1. butanal adsorbed on amorphous SiO2 with 4.1 Si-CH3 per nm², molecularly adsorbed at 0.69 per nm²: r²SCAN+rVV10 (remark: not checked against measurements; one small patch, and a learned potential made the glass; at best metastable, as a reacted form is lower in r2SCAN+rVV10) binding energy to the surface (negative if bound) -0.55 eV
2. low-density amorphous structure of InGaZnO4 at 4.75 grams per cubic centimetre, O atom (bonded to 3 In and 1 Zn at 2.04 to 2.23 Å), quenched sample no. 7, free of defects: HSE06 on r²SCAN geometries (remark: such values missed their lab check; a learned potential made the glass) ¹⁷O C_Q 2.79 MHz
3. delafossite platinum cobalt oxide: PBEsol + Boltzmann transport with electron-phonon scattering (remark: the same calculation in r2SCAN missed its lab check; may not be converged) a-axis phonon-limited resistivity at 295 K 2.55 μΩ·cm, ρ_ph along the c axis at 295 K 2120 μΩ·cm, phonon-limited electrical resistivity at 295 K from the direction-averaged conductivity 3.82 μΩ·cm, electron mean free path λ at 295 K, from the ρλ product and the phonon-limited resistivity 45.6 nm
4. cobalt metal (Co) (#225), freestanding 1.8-nm-thick (111)-oriented thin film, 9-monolayer film, J ∥ [1-21], 300 K: DFT (PBEsol) (remark: not checked against measurements; a lower magnetic state may have been missed) G_ball/W (ΔE_F = -0.2 eV) 26.8 G₀/nm, G_ball/W (ΔE_F = -0.1 eV) 27.7 G₀/nm, G_ball/W (ΔE_F = +0.1 eV) 30.4 G₀/nm, G_ball/W (ΔE_F = +0.2 eV) 31.5 G₀/nm